{"formula": "Te4As3PS2", "sg": "#8", "xc": "r²SCAN-L", "remark": "doubtful: it includes the strain energy of another functional's geometry", "formation enthalpy [eV atom⁻¹]": 0.03}
{"formula": "rock-salt SnTe", "sg": "#225", "xc": "HSE06", "theoretical bandgap [eV]": 0.23, "expt.": "band gap 0.18 eV"}
{"formula": "KCsGe2Sb2", "sg": "#156", "xc": "PET-OMat-S (machine-learned potential)", "remark": "without LO-TO splitting", "maximum zone-center phonon frequency (no LO-TO splitting) [cm⁻¹]": 209}
{"formula": "In2MgSiO6", "sg": "#148", "xc": "r²SCAN", "compression modulus [GPa]": 163}
{"formula": "Pd5Ge", "sg": "#67", "xc": "MACE-MPA-0 (machine-learned potential)", "formation enthalpy [eV atom⁻¹]": -0.25}
{"formula": "Cd5MgS4Te2", "sg": "#156", "xc": "HSE06", "theoretical bandgap [eV]": 0.80}
{"formula": "Sn2Co3Ni6Pd", "sg": "#164", "case": "constrained to the PdNi6Au3Sn2 lattice", "xc": "PBEsol", "average DOS within approximately ±0.4 eV of the Fermi level [states/eV per atom]": 1.480, "spin polarization near E_F [%]": -61.56, "maximum atom-resolved spin moment [μB]": 1.907}
{"formula": "SrZnSn", "sg": "P-6m2", "xc": "r²SCAN", "remark": "doubtful", "mean magnitude of the group velocity on the Fermi surface [10⁵ m/s]": 4.403}